Simulation summary

When MgCd3Zn2O6 (space group P3m1, trigonal) is calculated with PBE, the shear modulus (Hill average) is 25.81 GPa, the Young's modulus (Hill average) is 71.43 GPa, the elastic constant C11 is 133.8 GPa, the elastic constant C12 is 79.03 GPa and the elastic constant C13 is 83.38 GPa.
When TiO2 (space group P3221, trigonal) (-1.6% biaxial strain in the (0001) plane) is calculated with LAK, the energy relative to the unstrained cell is 2.279 meV/atom and the mean in-plane stress, positive in tension is -1.003 GPa.
We ran PBEsol on willemite-II Si3N4 (-1.5% biaxial strain in the (110) plane) and found that its electron effective mass is 0.58 electron masses. In experiments on Si3N4 (amorphous), the electron mass is 0.5 m_e (film, approximate value).
We ran r2SCAN on cubic perovskite LaAlO3 and found that its formation energy is -3.68 eV per atom. Experiment gives La2Al2O6 (R-3c) a formation enthalpy of -3588 kJ/mol, or -3.7185 eV/atom (298 K).
When a two-dimensional crystal of Zr4S5Se3 (+0.8% biaxial strain in its plane) is calculated with RPBE, the electron effective mass is 0.44 electron masses.
When In3Ga4AlAs8 (space group Pm, monoclinic) is calculated with PET-OMat-S (machine-learned potential), the shear modulus (Hill average) is 31.30 GPa and the Young's modulus (Hill average) is 78.97 GPa.
We ran optB88-vdW on HfSSe (space group P3m1, trigonal) (+3% uniaxial strain along [0001]) and found that its energy relative to the unstrained cell is 2.240 meV/atom and its uniaxial stress, positive in tension is 0.901 GPa.
We ran PBEsol on Fe2Co3PtNi6 (space group Pm, monoclinic) (-2% biaxial strain in the (010) plane) and found that its density of states within about 0.4 eV of the Fermi level is 1.078 states/eV per atom, its spin polarisation near the Fermi level is -48.70 %, its largest spin moment on one atom is 2.711 μB and its mean in-plane stress, positive in tension is -6.064 GPa.